r2SCAN+rVV10 predicts that ZnIn₂Br₄ (space group P2₁) has a lowest optical vibration at Γ of 13 cm⁻¹, a highest vibration at Γ, with the longitudinal shift of 238 cm⁻¹ and a mean frequency of the polar vibrations of 18 cm⁻¹.
DFT-r2SCAN predicts that KNaRhH₅ (space group Amm2) has a density of 2.68 g/cm³ and a cohesive energy of 2.71 eV/atom.
rev-vdW-DF2 gives SnSeS (space group R3̄m) a volume of 25.2 Å³/atom.
DD-r2SCANH with spin-orbit coupling gives NaZnAs (space group Pnma) an excess of the least direct gap over the band gap by DD-r2SCANH of 0.00 eV.
DFT-HSE06 predicts that CaThAs2 (space group R-3m) (remark: without LO-TO splitting) has a highest zone-center phonon frequency of 208 cm-1.
DFT-r2SCAN predicts that Li₂ZnGe₃ (space group Pna2₁) has a formation energy of -0.23 eV/atom.
r2SCAN+rVV10 gives SrSnN2 (space group I-42d) a density-of-states mass of the electrons of 0.26 mₑ, an electron mass in the lightest direction of 0.22 mₑ, an electron mass in the heaviest direction of 0.29 mₑ, an electrons' distance to the next band at their edge of 2.59 eV, a density-of-states mass of the holes of 1.29 mₑ and a hole mass in the lightest direction of 0.41 mₑ.
DFT-r2SCAN predicts that half-Heusler ThPtSn has an electronic permittivity of 21.94, a lowest optical vibration at Γ of 108 cm⁻¹ and a top vibration frequency of 143 cm⁻¹.
DFT-r2SCAN predicts that La5Al (space group P-62m) has a density of 6.11 g/cm³, a cohesive energy of 3.98 eV/atom and a states at Fermi level of 1.495 per eV per atom.
DFT-HSE06 predicts that BaPdS₂ (space group Cmcm) has a calculated band gap of 1.31 eV.
rVV10 predicts that PbAl₂Te₃ (space group P3̄m1) has a volume of 34.2 Å³/atom.
DFT-r2SCAN predicts that LiBaH3 (space group Pm-3m) has a density of 3.83 g/cm³, an energy above competing phases of -58 meV/atom and a cohesive energy of 2.75 eV/atom. In the lab, it shows a density of 3.756 g/cm³ (perovskite, X-ray powder diffraction).
DD-r2SCANH with spin-orbit coupling gives K₂HfSe₃ (space group C2/m) an excess of the least direct gap over the band gap by DD-r2SCANH of 0.25 eV.
DFT-r2SCAN gives HoCuAs₂ (space group P4/nmm) (remark: 4f levels left out) a calculated band gap of 0.00 eV.
r2SCAN+rVV10 predicts that Hg3Se2Br2 (space group P-4m2) has a density of 7.11 g/cm³, an energy above competing phases of 100 meV/atom and a cohesive energy of 1.85 eV/atom. In experiments on Hg3Se2Br2 (orthorhombic), the density is 7.58 g/cm³ (X-ray density).
DFT-r2SCAN predicts that PdPtP₄ (space group P1̄) has a volume of 16.6 Å³/atom.